First-principles data

Task: estimate the HSE06 on r2SCAN geometries result for a Ga atom (bonded to 4 O; 3.36 Å from the defect) at interstitial H (charge -1; as a hydroxyl; nearest metals Zn at 2.3 Å, Zn at 2.3 Å, Zn at 2.6 Å, Zn at 2.7 Å and In at 2.8 Å) in amorphous multicomponent oxide with In, Ga and Zn cations in a mole ratio of 1:3:6 (remark: such values missed their lab check; a learned potential made the glass; metals trap two of the electrons, and in HSE06 such forms are almost never as stable as charge +1).
Answer: ⁷¹Ga quadrupole coupling C_Q (eQV_zz/h) -19.9 MHz

Task: estimate the r2SCAN+rVV10 result for the reaction Sn-O-H* + ZrCl4 → Sn-O-ZrCl3* + HCl (next cycle's ligand exchange; following O-H* + SnCl4 → O-SnCl3* + HCl and then O-SnCl3* + H2O → O-SnCl2(OH)* + HCl and then O-SnCl2(OH)* + H2O → O-SnCl(OH)2* + HCl and then O-SnCl(OH)2* + H2O → O-Sn(OH)3* + HCl; the grafted Sn is bonded to one O and one OH of the surface) on (101)-oriented alpha-cristobalite SiO₂ with a silanol number of 4.9 OH/nm2 (all single silanols) (1.63 nm² surface cell) (remark: the starting surface has a lower form).
Answer: final length of the Zr-O bond formed in the reaction 1.91 angstrom

Task: estimate the harmonic transition-state theory on rev-vdW-DF2 result for the dissociation of adsorbed HCOOH into adsorbed CHOH and O on the Rh(111) surface precovered with 1.9 MeCp ligands per nm² (1.57 nm² surface supercell) (remark: this method missed its lab check on clean surfaces' barriers).
Answer: log10 k_fwd (s⁻¹) at 200 °C 2.5, log10 k_fwd (s⁻¹) at 300 °C 4.2, log10 k_fwd (s⁻¹) at 400 °C 5.4, log₁₀(k_−1/s⁻¹), reverse step, per site with θ = 1 for each reacting adsorbate, T = 300 °C 5.3 and log10 of the reactive sticking coefficient at 300 °C, neglecting site blocking by the layer -7.0

Task: estimate the r2SCAN+rVV10//rev-vdW-DF2 result for W(CH₃)(CH)* dissociation into W(CH₃)* and CH* on W(110) (remark: this method puts whole depositions too far uphill).
Answer: reaction energy for separately adsorbed reactants and products 0.06 eV

Q: What does BEEF-vdW on rev-vdW-DF2 geometries give for an ordered monolayer of the sulfonic acid C4H10O3S (R-SO3H → RSO3* + H*, R = butyl, H* on a surface anion) on adsorbate-free monoclinic ZrO₂(001) surface (molecules packed at 2.48 per nm², 2 to a cell) (remark: this kind of calculation missed its lab check; such changes were mostly too negative; the surface may rebuild to a lower form; includes a rearrangement of the surface)?
A: The work function change upon coating (vacuum level shift, no band bending) is -0.93 eV.

Task: estimate the optB86b-vdW on r2SCAN geometries result for Cd in solid solution in cubic TaC (space group Fm-3m, #225) (chemical potentials bounded by the elemental phases or spontaneous vacancy formation, competing compounds not considered) (remark: the same calculation in r2SCAN missed its lab check).
Answer: equilibrium activation energy for diffusion by the C vacancy mechanism, relative to its most stable site (Ta-rich limit) 5.18 eV and C-rich equilibrium activation enthalpy of diffusion via V_C, with its most stable site as the zero of energy 6.97 eV

Q: What does LAK on r2SCAN geometries give for an In atom (with a share of the trapped electrons; neighbours O at 2.09, 2.11, 2.17, 2.29 and 2.49 Å; nearest metal In at 2.72 Å; 2.26 Å from the defect) at an O vacancy holding one H (charge -1; as H on metal; the missing O was bonded to 2 In and 2 Zn; nearest metals In at 1.4 Å, In at 2.3 Å, Zn at 2.4 Å, Zn at 3.1 Å and Zn at 3.1 Å) in amorphous multicomponent oxide with In, Ga and Zn cations in a mole ratio of 2:1:3 (remark: such values missed their lab check, which had only other elements; a learned potential made the glass; it may ionize in a larger cell; metals trap two of the electrons, and in HSE06 such forms are almost never as stable as charge +1; the sign means little, as η is near 1)?
A: The quadrupole coupling constant C_Q of ¹¹⁵In is 177 MHz and the quadrupole asymmetry parameter η is 0.94.

Task: estimate the PW6B95-D3(BJ)//ωB97X-D3(BJ) result for the gas-phase protolysis Pt(MeCp)(CH3)2(NH2) + NH3 → Pt(MeCp)(CH3)(NH2)2 + CH4 (remark: the same calculation in ωB97M-V missed its lab check on transition metals' reaction enthalpies).
Answer: molar reaction enthalpy ΔrH at T = 298 K 26.4 kJ mol⁻¹

Task: estimate the ωB97M-V/SMD//B3LYP-D4 result for the second transition state for Si–O bond cleavage in Si(OH)F₂-OSiH₃ (SiO₂ cluster model) by H₃PO₄ in aqueous solution (6 further explicit waters, etchant at 1 mol/L, associative path; at this point: H transfer).
Answer: Wiberg bond order (WBO) of the silicon–oxygen bond to the leaving group 0.43, net atomic charge of the silicon centre from intrinsic atomic orbitals 1.98 e and IAO charge q(O) of the leaving atom -0.90 e

Task: estimate the RPBE on r2SCAN+rVV10 geometries result for a polar Pca2_1 Hf₀.₅Zr₀.₅O₂(001) slab between the Ta faces of two TaN(111) electrodes shorted together (8 cation planes thick, ordered alloy, rock-salt TaN strained to fit the film, abrupt single-domain model, polarization counted from cubic fluorite, with 1 O added for each outermost cation at its top interface, polarized away from the top interface) (remark: not checked against measurements; an electrode reconstructed in the reference capacitor).
Answer: shift in the top-electrode electron injection barrier, referenced to the stoichiometric interface -0.14 eV

Q: What does B3LYP-D4/C-PCM give for the second transition structure along the aqueous reaction pathway for water-induced Si–Ge scission in SiGe modeled as a Si(GeH₃)(OH)F-GeH₃ cluster (3 further explicit waters, in pure water, associative path; at this point: Si-Ge breaks)?
A: The Si–Ge(leaving group) distance is 3.059 angstrom and the imaginary-mode frequency νi (magnitude) is 94 cm^-1.

Task: estimate the rev-vdW-DF2 result for CHNH(ads) → CNH(ads) + H(ads) on the Pt(111) surface (remark: not checked against measurements).
Answer: reaction energy for separately adsorbed reactants and products 0.05 eV

Task: estimate the DFT-HSE06 result for Zn_Si-Coᵢ in diamond cubic Si (charge 0, spin 1/2, about Cs symmetry, nucleus: Zn with 4 Si at 2.29 to 2.60 Å and 1 Co at 2.40 Å, part of the defect, 2.4 Å from the atom with the most spin) (remark: the ground state is unsure; may be spin-contaminated; the isotropic part lacks core polarization).
Answer: isotropic hyperfine coupling constant of ⁶⁷Zn -0.59 MHz and axial hyperfine parameter b(⁶⁷Zn) (where A∥ = a + 2b) -6.67 MHz

Q: What does rev-vdW-DF2 give for the band of the rock of NH2 bonded to Al (mixed with the Al-N stretch of NH2 bonded to Al; 4 modes per cell) at the reacting site after the step N-H* + N-Hf(NH2)3* → (N)2Hf(NH2)2* + NH3 (earlier: HfCl4 binds at N-H and loses Cl as HCl, then NH3 replaces the grafted group's Cl with NH2, releasing HCl (three times)) on AlN(10-10), with one NH2 on each top Al and one H on each top N (0.9 nm² cell) (remark: not checked against measurements; the product may have lower forms)?
A: The IR band intensity per simulation cell (electric field along the surface normal) is 29 km/mol.

Q: What does RPBE on r2SCAN geometries give for Pd_Ni in trigonal Ni₂Al₃ (space group P-3m1, #164) (remark: not checked against measurements)?
A: The heat of solution of palladium (references: bulk Pd and bulk Ni) is -0.20 eV.

Q: What does DD-r2SCAN give for Ca_Y-Si_Y in bixbyite Y₂O₃ (minimum-energy configuration at every charge state) (remark: not checked against measurements)?
A: The lowest eigenvalue of the elastic dipole tensor in charge state 0 (positive for lattice expansion) is -13.1 eV, the P2 (q = 0), elastic dipole tensor eigenvalue with P1 ≤ P2 ≤ P3 (positive for expansion) is -10.1 eV and the elastic dipole tensor, max. principal value (q = 0, > 0 for expansion) is -7.2 eV.

Task: estimate the DFT-r2SCAN result for an O atom (bonded to 3 Ga; 3.93 Å from the defect) at interstitial H (charge -1; as H on metal; nearest metals Ga at 1.6 Å, Ga at 1.9 Å, Ga at 2.6 Å, Ga at 2.9 Å and Ga at 3.0 Å) in a-In-Ga-O (cation ratio In:Ga = 1:5) (remark: not checked against measurements; a learned potential made the glass; usually not the lowest form at this charge; without the cell's charged background, about 0.2 eV higher per unit of positive charge; with the core hole its sign may differ).
Answer: initial-state O 1s binding energy relative to the average for oxygen in the defect-free film 0.25 eV and defect-induced initial-state shift in the O 1s binding energy of the same atom -0.01 eV

Task: estimate the r2SCAN ΔSCF on r2SCAN+rVV10 geometries result for a surface Ga atom (bonded to 5 O, and to O of the adsorbate; 1.8 Å below the adsorbate-free surface's top heavy atom) beside the adsorbed product of the step O-GaEt2* + N2O → O-GaEt(OEt)* + N2 (earlier: GaEt3 binds at O-H and loses Et as C2H6) on hydroxylated β-Ga₂O₃(010) (5.8 terminal OH/nm², 5.8 bridging OH/nm²) (adsorbate coverage of 0.73 per nm²) (remark: its lab check passed, but had no case like this; its calibration, in a metal, may not carry over; the product may have lower forms).
Answer: Ga 2p3/2 core-level binding energy (CLBE, from the surface's pre-adsorption vacuum level, aligned to one measured peak) 1122.34 eV

Task: estimate the LAK on r2SCAN geometries result for a Ga atom (bonded to 5 O at 1.86 to 2.09 Å) in a-In-Ga-O (cation ratio In:Ga = 2:1) (defect-free, melt-quenched sample 6) (remark: such values missed their lab check; a learned potential made the glass; the sign means little, as η is near 1).
Answer: ⁷¹Ga quadrupole coupling C_Q (eQV_zz/h) -10.5 MHz

Q: What does LDA on r2SCAN+rVV10 geometries give for a free-standing (100)-cut slab of CaF₂-type CeO₂ (Fm-3m) containing 6 cation planes (with 1 NH in place of 1 O per face in a 29 Å² surface unit cell) (remark: not checked against measurements; sensitive to the arrangement of H)?
A: The magnitude of the vacuum-level offset between the two faces is 0.00 eV.

Q: What does harmonic transition-state theory on RPBE//rev-vdW-DF2 give for AlH(CH₃)₂Cl* + Cu* ⟶ Al(CH₃)₂Cl* + CuH* on the mixed Al-Cu termination of the θ phase of CuAl₂, (101) face (remark: the saddle has no imaginary mode on a rigid slab)?
A: The log₁₀(k_−1/s⁻¹), reverse step, per site with θ = 1 for each reacting adsorbate, T = 300 °C is 9.1.

Task: estimate the PBEsol on HSE06 geometries result for Be_Si-P_Si in 4H-SiC (4H polytype, charge 0, spin 1/2, on the hexagonal site of Si and the quasi-cubic site of Si, about C1 symmetry, nucleus: Si with 4 C at 1.86 to 1.90 Å, 1.86 Å from the atom with the most spin, the highest in isotropic coupling's size of 3 such).
Answer: Voronoi atomic spin population ρ 0.011 electrons

Task: estimate the DFT-r2SCAN result for Ru substituting for Si at the coincidence interface of Si-terminated CoSi2(111) with β-Si3N4(0001) (most stable site, one solute atom per 0.49 nm², matched at 4:1 surface cells, rotated by 0°, Si3N4 strained by -1.2% and -1.2%) (remark: an idealized interface, with no sites tried inside the Si3N4).
Answer: closest Ru-Co separation at the solute atom 2.32 angstrom, closest Ru-Si separation at the solute atom 2.67 angstrom, net Bader charge of the Ru solute -0.11 e and Voronoi volume of the Ru solute 13.8 Å³

Q: What does r2SCAN ΔSCF give for Zr_Hf-Liᵢ in monoclinic HfO₂ (space group P2₁/c, #14) (charge +1, atom: O with 1 Li at 1.81 Å, 2 Hf at 2.11 Å and 1 Zr at 2.18 Å, 1.8 Å from the defect) (remark: such values missed their lab check)?
A: The O 1s core-level shift relative to the same site in the perfect crystal is 0.42 eV, the O 1s core-level binding energy shift relative to the average over O sites in the perfect crystal is 0.18 eV, the initial-state component of the oxygen 1s XPS chemical shift, referenced to the same crystallographic site in the defect-free host is 0.38 eV and the screening contribution to the O 1s binding-energy shift with respect to the corresponding site in the pristine crystal is 0.04 eV.

Q: What does RPBE at r2SCAN's lattice give for Hf_Al-Hᵢ in rhombohedral perovskite LaAlO₃ (charge 0, C1 symmetry, local vibrational mode: the highest of 3 found about its light atoms, mainly a stretch of Hf-H)?
A: The harmonic frequency is 1604 cm^-1.

Task: estimate the r2SCAN on r2SCAN+rVV10 geometries result for bromine-doped 2H-MoTe₂ (P63/mmc) at a doping level of 5.4×10²⁰ atoms/cm³ (2.08% Te-site substitution) (no SOC, bulk layered, periodic neutral dopants at the undoped r2SCAN+rVV10 lattice constants, m site) (remark: not checked against measurements; another form is close in energy, and other methods may prefer it).
Answer: theoretical center of gravity of the majority-spin in-gap impurity band relative to the valence-band maximum 0.62 eV, theoretical onset of the in-gap majority-spin impurity band (VBM set to zero) 0.50 eV, theoretical upper limit of the majority-spin band of impurity gap states above the valence-band maximum (VBM) 0.68 eV, occupancy of the majority-spin in-gap impurity band 99 %, percentage bromine character of the dopant-induced in-gap band in the majority spin channel 3 % and combined contribution of the sites adjacent to the Br dopant to the spin-majority defect band in the gap 58 %

Task: estimate the RPBE//rev-vdW-DF2 result for CH₃OH_ad on the ruthenium (0001) facet already bearing Cp ligands at a surface density of 1.3 nm⁻² (1.59 nm² surface supercell) (remark: the same calculation in rev-vdW-DF2 missed its lab check on clean surfaces).
Answer: chemisorption or physisorption energy (negative if bound) 0.03 eV

Task: estimate the HISS result for a Si3≡Si• dangling bond near the Al₂O₃/Si(001) interface (0.5 Å into the Si from interface 2, the lower (001) face of Si against Al2O3, total charge 0, reaction: among the atoms of Si• + HCl, a step that breaks O-H) (remark: one path at one site in one model; a more direct path may be much lower; an end point may not be fully relaxed; more than one step, with one saddle converged; the path dips below its end; not checked against measurements).
Answer: ETS − EFS 0.37 eV

Task: estimate the harmonic transition-state theory on rev-vdW-DF2 result for the reaction Ir(Me-amd)(CO)2* → Ir(Me-amd)(CO)* + CO* on Ir(111) precovered with 11.2 Al per nm² (1.61 nm² cell, Me-amd: N,N'-dimethylacetamidinate) (remark: this method missed its lab check on clean surfaces' barriers; the surface itself rearranges; an adsorbed state may be short-lived; the barrier may be far too high, as the path may not begin at the reactant's lowest pose; the search may have missed a lower arrangement of the layer; may be too fast, as any rise to the separated fragments isn't counted).
Answer: log10 k_fwd (s⁻¹) at 200 °C -4.8, log10 k_fwd (s⁻¹) at 300 °C -1.5 and log10 k_fwd (s⁻¹) at 400 °C 0.8

Q: What does r2SCAN+rVV10 give for a wurtzite Ga₀.₆₇Sc₀.₃₃N(0001) capacitor with short-circuited Ta(110) electrodes (8 cation planes, ordered, zigzag minority-cation chains, bcc Ta matched to film, single domain) (remark: not checked against measurements; the electrode is strained by up to 6.4%; an interface reacted; rough, as the potential in the film isn't linear)?
A: The through-thickness electric field in the film (positive along P, negative against it) is -0.6 MV/cm.

Q: What does RPBE//rev-vdW-DF2 give for the reaction Co(CO)₄(g) + 6 SiH₂Cl₂(g) → CoSi₂(s) + 4 SiHCl₃(g) + 4 CO(g) + 4 H₂(g) (remark: this method missed its lab check, putting depositions too far uphill)?
A: The reaction energy (electronic) is 0.92 eV, the reaction free energy at 200 °C with each gas at 1 bar is -1.96 eV, the reaction free energy at 300 °C with each gas at 1 bar is -2.49 eV and the reaction free energy at 400 °C with each gas at 1 bar is -3.02 eV.

Q: What does r2SCAN+rVV10 with PBEsol's Born charges and ε∞ give for perovskite-phase BaZrO₃ with 1 aluminum substituted for zirconium and 1 hydrogen interstitial for every 8 formula units (lowest-energy configuration found, zero stress, space group Pm, pseudocubic axes a ≤ b ≤ c, single-domain response at 0 K and constant strain) (remark: this method missed its lab check; functionals disagree on whether it's polar; its symmetry isn't settled)?
A: The isotropic average of the static dielectric tensor is 42.3, the zero-frequency relative permittivity along a is 40.2, the static dielectric tensor component εbb is 43.7 and the static dielectric constant along c is 43.0.